DFT results

r2SCAN run on SnGe3Se4 in Pm, +2% uniaxial strain along [100] (remark: doubtful) finished: mean electron mass = 0.23 electron masses
PBE+D3(BJ) run on Li4BaN2 (lithium barium nitride) in I41/amd finished: mean electron mass = 0.30 electron masses
r2SCAN run on Ge2N2O in Cmc21, -1% uniaxial strain along [001] finished: mean electron mass = 0.32 electron masses
PBE run on marcasite FeS2 in Pnnm, -0.8% uniaxial strain along [001] finished: mean electron mass = 1.48 electron masses
WC run on Cs2HfBr3I3 in R3m (remark: doubtful) finished: mean electron mass = 1.34 electron masses
PBEsol run on AlInGa2O6 (aluminum indium gallium oxide) in P-3m1, +1.5% biaxial strain in the (10-10) plane finished: mean electron mass = 0.22 electron masses
PBE+D3(BJ) run on Ga3TeSe2 in Cm, -2.4% biaxial strain in the (001) plane (remark: doubtful) finished: mean electron mass = 0.26 electron masses
PBE run on LaYTa2O8 in C2 (remark: doubtful) finished: mean electron mass = 1.35 electron masses
LDA (VWN) run on BN in Fmm2, -1.2% uniaxial strain along [100] finished: mean electron mass = 0.46 electron masses
mBJ run on β-tin monosulfide, +2.4% uniaxial strain along [001] finished: mean electron mass = 0.24 electron masses [expt.: unstrained SnS (orthorhombic, Pnma): electron mass 0.45 m_e (density-of-states)]
LDA run on AlB2N2As in Cm (remark: doubtful) finished: mean electron mass = 0.41 electron masses
vdW-DF-cx run on ScInN2 (scandium indium nitride) in R-3m finished: mean electron mass = 0.66 electron masses
PBEsol run on HfTi3O8 in Immm, +2.25% biaxial strain in the (001) plane (remark: doubtful) finished: mean electron mass = 1.04 electron masses
LDA run on magnesium titanate in P4mm, at 10 GPa (remark: doubtful) finished: mean electron mass = 0.73 electron masses
PBEsol run on SiP, sheet finished: mean electron mass = 0.25 electron masses
AM05 run on LiInBr2 (lithium indium bromide) in P4/mmm finished: mean electron mass = 0.33 electron masses
r²SCAN+rVV10 run on GaAl5P3As3 in P3m1, -2% biaxial strain in the (0001) plane finished: mean electron mass = 0.32 electron masses
PBEsol run on NaLiMn3O6 in C2 (remark: doubtful: the gap is so narrow that the bands may be inverted) finished: mean electron mass = 2.33 electron masses
PBEsol run on HfSn3O8 (hafnium tin oxide) in C222 finished: mean electron mass = 0.32 electron masses
PBE run on LaGaO3 in Imma, -0.75% uniaxial strain along [001] finished: mean electron mass = 0.41 electron masses
LDA run on half-Heusler TaFeSb in F-43m, +3% uniaxial strain along [110], other dimensions held finished: mean electron mass = 0.34 electron masses
LDA run on Mn2SnMoO7 (manganese tin molybdenum oxide) in Cm, +1% biaxial strain in the (001) plane (remark: doubtful: the gap is so narrow that the bands may be inverted) finished: mean electron mass = 1.58 electron masses
BLYP+D3 run on Cu2InAlTe4 in I-4 finished: mean electron mass = 0.06 electron masses
LDA run on Mo2SeS3 in P3m1, +1.6% biaxial strain in the (0001) plane, other dimensions held finished: mean electron mass = 0.61 electron masses